Simulation summary

crystal	space group	case	theory	RPBE band gap [eV]	measured
Fr2InCmCl6	Fm-3m	compare: mixture	RPBE	2.22	-
monoclinic iron(II) thiocyanate	No. 12	compare: mixture	RPBE	0.84	-
willemite-II silicon nitride	-	compare: structure	RPBE	4.05	Si3N4 (amorphous): band gap 5.0 eV (approximate value)
γ-CuI	F-43m	compare: mixture	RPBE	1.10	band gap 3.0 eV
orthorhombic Al1 B12 Co2 Ti1 V3	No. 44	compare: mixture	RPBE	0.00	-
orthorhombic Cu2 Mn1	No. 57	compare: mixture	RPBE	0.00	-